Calculated properties

compound & case & method & remark & log10(ν / s⁻¹) of the reaction out of the adsorbed state at 250 °C & log10 k_fwd (k_fwd in s⁻¹, adsorbed reactant) at 250 °C \\
\hline
amorphous HfO2 with 6.7 OH/nm² & reaction Hf(NMe2)4 → HfC8H24N4(H)* (in which the surface's O-H bond parts, with what it took from the surface in brackets; Hf(NMe2)4 = tetrakis(dimethylamido)hafnium) at a full inhibitor layer of octylphosphonic acid (bound by OctPO3H2 + OH* → PC8H17O3* + H* + H2O; 5.0 per nm²), 1.19 nm² cell, gas at 10 Pa & transition-state theory on r²SCAN+rVV10 & not checked against measurements; from a constrained structure, not a true saddle; one patch of a glass that a learned potential made; the reference layer relaxed to a lower form; with estimated vibrations & 9.9 & -83.8 \\